Calculated properties

crystal & system & functional & remark & bond dissociation energy at 0 K [eV] \\
\hline
PH(CF$_3$) + H channel of gas-phase PH$_2$(CF$_3$) dissociation & - & r²SCAN-D4//ωB97X-D3(BJ) & not checked against measurements & 3.36 \\
gas-phase dissociation In(C5Me5)Me2 → InMe2 + C5Me5 & - & B2GP-PLYP-D3(BJ)//ωB97X-D3(BJ) & not checked against measurements & 2.48 \\
gas-phase dissociation InF3(NCMe) → InF3 + MeCN & NCMe: acetonitrile & PBE0-D3(BJ)//ωB97X-D3(BJ) & not checked against measurements & 1.11 \\
gas-phase dissociation InCl(OMe) → InCl + OCH3 & - & r²SCAN-D4//ωB97X-D3(BJ) & not checked against measurements & 1.08 \\